First-principles data

| crystal | symmetry | functional | remark | energy of mixing from SrPd2P4 and SrPd2As4 in the I4/mmm structure [meV/atom] |
|---|---|---|---|---|
| SrPd2As2P2 | Immm | r2SCAN+SOC | doubtful: the cell and its end members may not have kept one structure | 27.54 |
| orthorhombic SrPd2As3P | Imm2, #44 | r2SCAN | doubtful: the cell and its end members may not have kept one structure | 14.33 |